{"formula": "Ir(211) with adsorbed SiHF2", "xc": "r²SCAN+rVV10//rev-vdW-DF2", "remark": "the same calculation in rev-vdW-DF2 missed its lab check", "formation energy (against HF(g), SiH4(g) and H2(g)) [eV]": -4.25}
{"formula": "MoO(PhEt) adsorbed on Mo(321)", "case": "PhEt: ethylbenzene", "xc": "rev-vdW-DF2", "remark": "this method missed its lab check", "formation energy (against Mo(s), CH4(g), H2O(g) and H2(g)) [eV]": 3.34}